Crystal, Symmetry, System, Theory, Remark, Result
VZrHf2N4 (11-20), "R3m, No. 160", d_slab = 7.9 Å, v2-sregTM, -, work function φ 3.60 eV
ZnCuOS (11-20), "P3m1, No. 156", d_slab = 8.3 Å, PBEsol+DMFT, -, max. long-lived d moment (PM state) 0.079 Bohr magnetons; largest instantaneous d-electron local moment 0.577 Bohr magnetons; mass enhancement m*/m 1.065
alpha-NiMoO4, C2/m, "Ga substituting for Ni (site 1 of 2), 1 in 4", DFT-PBEsol, -, substitutional energy -1.92 eV
ordered In0.75Ga0.25Te0.125Se0.875, "Cm, No. 8", "2D sheet, 1-layer slab", HSE06+D3, -, theoretical E_gap 2.34 eV
Pb2MgS3 (010), "Immm, No. 71", d_slab = 11.5 Å, r2SCAN+rVV10, -, specific surface energy 0.28 J/m2
Cd2GeAs4, "Pnma, No. 62", -, optB88-vdW, doubtful: it includes the strain energy of another functional's geometry, formation enthalpy -0.05 eV per atom
Li6S2Se, "I4/mmm, No. 139", -, vdW-DF, doubtful, m_e* 0.37 m_0
Zr3TaSi2, Fmm2, "neutral Ta vacancy, 36-atom cell, from the pure elements", hybrid DFT (HSE06), doubtful: it includes the strain energy of another functional's geometry, formation energy E_f 4.30 eV
BaCaO2, Pnma, "(010) surface, 9.2 Å film", hybrid DFT (HSE06), -, ⟨d_NN⟩ 2.338 Å; film thickness (nucleus to nucleus) 8.377 Å; minimum distance between any two atoms 2.133 Å
SrCo2O3, Cmmm, -, DFT (r2SCAN), -, total magnetic moment per atom 0.42 μB/atom
ordered Hf0.5Zr0.5V2, "F-43m, No. 216", "neutral zirconium vacancy (Vac_Zr), 24-atom simulation cell, with respect to the elemental phases", MS-B86bl, doubtful: it includes the strain energy of another functional's geometry, formation energy E_f 3.80 eV
Ga2Ca2O5, "Ima2, No. 46", "lutetium atom occupying a calcium lattice site (Lu_Ca), x_Lu = 12.5%", hybrid DFT (HSE06), -, theoretical largest energy gap near the Fermi level 3.736 eV; theoretical highest occupied to lowest unoccupied eigenvalue gap 0.000 eV